Calculated properties

Task: estimate the r²SCAN+SOC result for Pb substituting for Mo in Zr2MoRh in P4/mmm (1 in 8).
Answer: density of electronic states g(E) within roughly 0.4 eV on either side of the Fermi level 0.758 states/eV per atom

Q: What does r²SCAN give for an aluminum-on-platinum substitution (AlPt) in RhPtCu$_2$ in No. 8 (1 in every 9 substituted)?
A: The density of electronic states g(E) within roughly 0.4 eV on either side of the Fermi level is 0.879 states/eV per atom.

Q: What does HISS give for a tungsten-on-manganese substitution (WMn) (next to 7 Al and 5 Mn) in rhombohedral Mn$_5$Al$_8$ (1 in every 10 substituted)?
A: The density of electronic states g(E) within roughly 0.4 eV on either side of the Fermi level is 0.333 states/eV per atom, the spin polarization near the Fermi level is -14.79 %, the total spin magnetic moment of the cell is 30.68 μ_B and the highest spin magnetic moment among all atomic sites is 3.891 μ_B.

Task: estimate the r²SCAN result for TaNi2Al5 in I4/mmm.
Answer: density of electronic states g(E) within roughly 0.4 eV on either side of the Fermi level 0.288 states/eV per atom

Task: estimate the optB86b-vdW result for YPd$_4$Ga$_8$ in No. 139.
Answer: density of electronic states g(E) within roughly 0.4 eV on either side of the Fermi level 0.337 states/eV per atom

Q: What does PBEsol give for a palladium-on-platinum substitution (PdPt) (site 1 of 2) in RhPt$_3$ in No. 123 (doped at 1 in 24, biaxially strained by +2.4% in the (001) plane)?
A: The density of electronic states g(E) within roughly 0.4 eV on either side of the Fermi level is 1.603 states/eV per atom.

Q: What does r²SCAN+SOC give for CaCuAsF in No. 129?
A: The density of electronic states g(E) within roughly 0.4 eV on either side of the Fermi level is 0.374 states/eV per atom.

Q: What does rev-vdW-DF2 give for Ca$_3$Pd$_8$Au in No. 8?
A: The density of electronic states g(E) within roughly 0.4 eV on either side of the Fermi level is 0.572 states/eV per atom.

Task: estimate the r²SCAN result for a neutral Zn-on-Al antisite (6-fold site) in Y3Zn2Al7 in R-3m (48-atom cell).
Answer: density of electronic states g(E) within roughly 0.4 eV on either side of the Fermi level 0.310 states/eV per atom

Task: estimate the r²SCAN+SOC result for TiRhAl$_5$ in No. 123.
Answer: density of electronic states g(E) within roughly 0.4 eV on either side of the Fermi level 0.359 states/eV per atom

Q: What does OFR2 give for a tungsten-on-niobium substitution (WNb) in CaNb$_2$Ru$_3$ in No. 123 (1 in every 8 substituted)?
A: The density of electronic states g(E) within roughly 0.4 eV on either side of the Fermi level is 0.830 states/eV per atom.

Task: estimate the r²SCAN result for a cadmium-on-zinc substitution (CdZn) (next to 4 Ca and 4 La) in CaLa$_2$Zn$_3$ in No. 123 (1 in every 12 substituted).
Answer: density of electronic states g(E) within roughly 0.4 eV on either side of the Fermi level 0.760 states/eV per atom

Task: estimate the HSE06 result for the neutral hafnium vacancy (VHf) (site 1 of 2) in Hf$_3$Zr$_4$N$_7$ in No. 12 (periodic cell with 42 atoms).
Answer: density of electronic states g(E) within roughly 0.4 eV on either side of the Fermi level 0.247 states/eV per atom

Task: estimate the r²SCAN result for a neutral zirconium-on-tantalum antisite defect (ZrTa) in ZrTaIr$_6$ in No. 123 (periodic cell with 32 atoms).
Answer: density of electronic states g(E) within roughly 0.4 eV on either side of the Fermi level 0.551 states/eV per atom

Task: estimate the vdW-DF-cx result for SrRuO3 in I4/mcm.
Answer: density of electronic states g(E) within roughly 0.4 eV on either side of the Fermi level 0.623 states/eV per atom, spin polarization near the Fermi level -12.30 % and highest spin magnetic moment among all atomic sites 0.999 μ_B
In experiments on SrRuO3 (perovskite, Pnma), the ordered moment is 1.4 μB (for Ru, neutron diffraction).

Q: What does PBEsol give for a bromine-on-sulfur substitution (BrS) in CsYbS$_2$ in No. 194 (1 in every 16 substituted)?
A: The density of electronic states g(E) within roughly 0.4 eV on either side of the Fermi level is 3.374 states/eV per atom.

Task: estimate the optB88-vdW result for magnetite (Fe3O4) in Fd-3m.
Answer: density of electronic states g(E) within roughly 0.4 eV on either side of the Fermi level 1.113 states/eV per atom, spin polarization near the Fermi level -23.94 % and highest spin magnetic moment among all atomic sites 3.793 μ_B
Experimentally, it has an ordered moment of 3.6 μB (single crystal, for Fe, 298 K, B (octahedral) site, possibly 1.2% Ti, room temperature uncertain).

Q: What does TM give for a gallium-on-silicon substitution (GaSi) (9-fold site) in LaNi$_6$Si$_4$ in No. 187 (1 in every 12 substituted)?
A: The density of electronic states g(E) within roughly 0.4 eV on either side of the Fermi level is 0.576 states/eV per atom.

Task: estimate the optB88-vdW result for the neutral arsenic vacancy (VAs) (site 1 of 3) in Sr$_2$MgCu$_3$As$_4$ in No. 115 (periodic cell with 40 atoms).
Answer: density of electronic states g(E) within roughly 0.4 eV on either side of the Fermi level 0.171 states/eV per atom

Task: estimate the HSE06 result for an antimony-on-selenium substitution (SbSe) (site 2 of 3) in TiMo$_3$S$_5$Se$_3$ in No. 8 (1 in every 6 substituted).
Answer: density of electronic states g(E) within roughly 0.4 eV on either side of the Fermi level 0.357 states/eV per atom

Task: estimate the HSEsol result for a neutral platinum-on-magnesium antisite defect (PtMg) in Cu3Au-type MgPt$_3$ (periodic cell with 32 atoms).
Answer: density of electronic states g(E) within roughly 0.4 eV on either side of the Fermi level 0.657 states/eV per atom

Q: What does r²SCAN give for the neutral germanium vacancy (VGe) in Ti$_5$Ge$_2$Sb in No. 140 (periodic cell with 32 atoms)?
A: The density of electronic states g(E) within roughly 0.4 eV on either side of the Fermi level is 0.979 states/eV per atom.

Task: estimate the PBEsol result for Nb$_4$Ru$_5$Co in No. 12.
Answer: density of electronic states g(E) within roughly 0.4 eV on either side of the Fermi level 0.683 states/eV per atom

Q: What does PBEsol give for a gallium-on-aluminum substitution (GaAl) in CaCu$_2$AlS$_4$ in No. 121 (1 in every 4 substituted)?
A: The density of electronic states g(E) within roughly 0.4 eV on either side of the Fermi level is 0.326 states/eV per atom.

Q: What does PBEsol give for a neutral platinum-on-nickel antisite defect (PtNi) (next to 4 Co and 8 Ni) in CoPtNi$_6$ in No. 123 (periodic cell with 32 atoms)?
A: The density of electronic states g(E) within roughly 0.4 eV on either side of the Fermi level is 1.388 states/eV per atom, the spin polarization near the Fermi level is -56.92 %, the total spin magnetic moment of the cell is 23.22 μ_B and the highest spin magnetic moment among all atomic sites is 1.796 μ_B.

Q: What does r²SCAN+SOC give for a gallium-on-boron substitution (GaB) in Pd$_{13}$B$_2$ in No. 2 (1 in every 4 substituted)?
A: The density of electronic states g(E) within roughly 0.4 eV on either side of the Fermi level is 0.974 states/eV per atom.

Q: What does LDA give for a neutral Ge vacancy (site 1 of 6) in Ge6SiC in R3m (32-atom cell)?
A: The density of electronic states g(E) within roughly 0.4 eV on either side of the Fermi level is 0.219 states/eV per atom.

Q: What does LDA give for the neutral gold vacancy (VAu) in AuCu$_3$ in No. 194 (periodic cell with 24 atoms)?
A: The density of electronic states g(E) within roughly 0.4 eV on either side of the Fermi level is 0.322 states/eV per atom.

Task: estimate the r²SCAN-L result for Fe$_4$CoNi$_{11}$ in No. 123.
Answer: density of electronic states g(E) within roughly 0.4 eV on either side of the Fermi level 0.731 states/eV per atom, spin polarization near the Fermi level -59.86 % and highest spin magnetic moment among all atomic sites 2.917 μ_B

Q: What does HSE06 give for a neutral S interstitial in Nb5S2 in P-1 (28-atom cell)?
A: The density of electronic states g(E) within roughly 0.4 eV on either side of the Fermi level is 0.498 states/eV per atom.

Q: What does r²SCAN give for Ba$_2$MnPt$_3$Sn$_4$ in No. 115?
A: The density of electronic states g(E) within roughly 0.4 eV on either side of the Fermi level is 0.494 states/eV per atom, the spin polarization near the Fermi level is -0.44 % and the highest spin magnetic moment among all atomic sites is 4.185 μ_B.

Q: What does r²SCAN give for Y$_2$PdGa in No. 11?
A: The density of electronic states g(E) within roughly 0.4 eV on either side of the Fermi level is 0.624 states/eV per atom.